| crystal | space group | system | functional | remark | result |
|---|---|---|---|---|---|
| rocksalt TlI | - | (001) face, t_film = 3.6 Å | GGA-PBE | - | surface energy σ 0.1 J/m² |
| CsCl-type FeAl | - | (110) face, t_film = 10.2 Å | DFT-LDA | - | vacuum work function 4.8 eV |
| AuCu3 | R-3m | (11-20) surface, 6.7 Å film | EAM (force field) | - | surface energy σ 1.6 J/m² |
| InGa3Se3S | P3m1 | Pb_{In} center, biaxially strained by +2% in the ordered crystal's own (0001) plane, 1 out of 4 | PBE+D3(BJ) | - | lattice parameter a 3.863 angstrom; c-axis length 15.88 angstrom; average of the 4 shortest interatomic distances from the doping site 2.780 angstrom; ΔV/V (per-atom volumes) 0.773 % |
| MoPtS3Se | Pm | 2D sheet, 2-layer slab | r²SCAN+rVV10 | doubtful | electron affinity (EA) 5.6 eV |
| tungsten rhenium sulfide (WReS4) | Cm | 2D sheet, 1L nanosheet | GGA-PBEsol | - | vacuum work function 4.3 eV |
| BiFeO2S | P4mm | neutral F interstitial, 30-atom cell | HSE06 hybrid DFT | doubtful | calculated max. energy gap near EF 0.989 eV |
| barium strontium oxide (BaSrO2) | P4/mmm | (110) face, t_film = 8.2 Å | PBE+D4 | doubtful: it includes the strain energy of another functional's geometry | surface energy σ 0.5 J/m² |
| arsenopyrite-type RuSbTe | P21/c | (001) surface, 6.1 Å film | r2SCAN meta-GGA | doubtful: it includes the strain energy of another functional's geometry | surface energy σ 0.9 J/m² |
| MnCoPdNi intermetallic | Pmm2 | - | MACE-MPA-0 (machine-learned potential) | - | mean atomic volume 13 A^3/atom |
| D019 ZrNi3 | P63/mmc | Hf substituting for Zr, 25% Hf | GGA-PBEsol | - | DOS near EF (about ±0.4 eV) 0.344 states/eV per atom |
| HfGe2SiO8 | Cmmm | N substituting for O (next to 2 Ge and 1 Hf), 12.5% N | LAK | - | calculated max. energy gap near EF 1.995 eV; calculated energy gap between occupied and unoccupied states 1.109 eV |
| tantalum tungsten oxide (TaWO4) | Cmmm | (010) face, t_film = 14.1 Å | DFT-LDA | doubtful | DOS near EF (about ±0.2 eV) 0.429 states/eV per atom |
| AgNiAl intermetallic | I4mm | (110) face, t_film = 6.4 Å | optB88-vdW | - | vacuum work function 4.5 eV |
| MgCdHgSe3 | P3m1 | - | r2SCAN meta-GGA | - | lattice parameter a 4.313 angstrom; c-axis length 10.51 angstrom |
| PtNiGa2 intermetallic | P4/mmm | (110) face, t_film = 8.5 Å | revPBE | doubtful: it includes the strain energy of another functional's geometry | surface energy σ 0.4 J/m² |